{"formula": "Na2PdH2", "sg": "#139", "xc": "PBEsol", "resistivity times mean free path, ρλ (along c) [10⁻¹⁶ Ω m²]": 563.2}
{"formula": "RuO2", "sg": "P42/mnm", "case": "-1% uniaxial strain along [001]", "xc": "PBEsol", "resistivity times mean free path, ρλ (along c) [10⁻¹⁶ Ω m²]": 10.87, "energy relative to the unstrained cell [meV/atom]": 1.339, "uniaxial stress, positive in tension [GPa]": -4.001}
{"formula": "Zn3In2", "sg": "#166", "xc": "PBEsol", "resistivity times mean free path, ρλ (along c) [10⁻¹⁶ Ω m²]": 10.54}
{"formula": "Sc2Co", "sg": "I4/mcm", "case": "on the lattice of Ta2Co", "xc": "PBEsol", "resistivity times mean free path, ρλ (along c) [10⁻¹⁶ Ω m²]": 16.38}
{"formula": "anti-CdI2-type ditantalum carbide", "case": "-2.4% equibiaxial strain in (0001)", "xc": "PBEsol", "resistivity times mean free path, ρλ (along c) [10⁻¹⁶ Ω m²]": 22.07, "energy relative to the unstrained cell [meV/atom]": 30.06, "mean in-plane stress, positive in tension [GPa]": -15.24}
{"formula": "nickeline (nickel monoarsenide)", "sg": "#194", "xc": "r²SCAN", "resistivity times mean free path, ρλ (along c) [10⁻¹⁶ Ω m²]": 7.916}
{"formula": "L11 PtCu", "sg": "#166", "xc": "PBEsol", "resistivity times mean free path, ρλ (along c) [10⁻¹⁶ Ω m²]": 14.71}
{"formula": "MoRu5", "sg": "P-6m2", "xc": "PBEsol", "resistivity times mean free path, ρλ (along c) [10⁻¹⁶ Ω m²]": 5.717}
{"formula": "TaGeSi", "sg": "#129", "xc": "PBEsol", "resistivity times mean free path, ρλ (along c) [10⁻¹⁶ Ω m²]": 17.03}
{"formula": "ZrTiC2", "sg": "#123", "case": "superlattice with 1/1 periodicity", "xc": "PBEsol", "resistivity times mean free path, ρλ (along c) [10⁻¹⁶ Ω m²]": 24.62}
{"formula": "Nb2TiC3", "sg": "#164", "case": "same cell size and shape as Hf2TiC3", "xc": "PBEsol", "resistivity times mean free path, ρλ (along c) [10⁻¹⁶ Ω m²]": 9.307}
{"formula": "NbSiC", "sg": "P4/nmm", "xc": "r²SCAN", "resistivity times mean free path, ρλ (along c) [10⁻¹⁶ Ω m²]": 3.936}
{"formula": "yttrium disilicide (YSi2)", "sg": "#166", "case": "same cell size and shape as CaSi2", "xc": "r²SCAN", "resistivity times mean free path, ρλ (along c) [10⁻¹⁶ Ω m²]": 27.35}
{"formula": "CaCu2Si2", "sg": "#139", "xc": "PBEsol", "resistivity times mean free path, ρλ (along c) [10⁻¹⁶ Ω m²]": 9.593}
{"formula": "TaN", "sg": "P-62m", "xc": "PBEsol", "resistivity times mean free path, ρλ (along c) [10⁻¹⁶ Ω m²]": 36.47}
{"formula": "NaSnSi", "sg": "#129", "case": "same cell size and shape as NaAlSi", "xc": "r²SCAN", "resistivity times mean free path, ρλ (along c) [10⁻¹⁶ Ω m²]": 21.17}
{"formula": "B2 IrAl", "case": "-1.5% equibiaxial strain in (001)", "xc": "PBEsol", "resistivity times mean free path, ρλ (along c) [10⁻¹⁶ Ω m²]": 10.79, "energy relative to the unstrained cell [meV/atom]": 5.245, "mean in-plane stress, positive in tension [GPa]": -3.818}
{"formula": "ZrTa2C3", "sg": "#139", "xc": "PBEsol", "resistivity times mean free path, ρλ (along c) [10⁻¹⁶ Ω m²]": 8.799}